Calculated properties

1. SiCl4 in I-43m, at 0.5 GPa: r²SCAN+D3(BJ) hole effective mass (harmonic mean over directions) 1.831 m0, median energy of optical excitations 10.99 eV
2. AlIn2TeSe2 in Cm: r²SCAN+D3(BJ) hole effective mass (harmonic mean over directions) 0.301 m0
3. TeO2 in Ima2: r2SCAN hole effective mass (harmonic mean over directions) 1.644 m0
4. Cd2Zn2S3Se in R3m: r2SCAN hole effective mass (harmonic mean over directions) 0.369 m0
5. In2CS in I-42d, under uniaxial strain of +3% in the [110] direction: GLLB-SC hole effective mass (harmonic mean over directions) 0.229 m0
6. O in C2/m, pressurized to 1.5 GPa: TASK (remark: doubtful) hole effective mass (harmonic mean over directions) 1.847 m0
7. gadolinium copper oxide (GdCuO2) in R-3m: PBEsol+U+SOC (remark: doubtful) hole effective mass (harmonic mean over directions) 1.108 m0
8. CdBa2B2O6 in R-3m: WC hole effective mass (harmonic mean over directions) 1.306 m0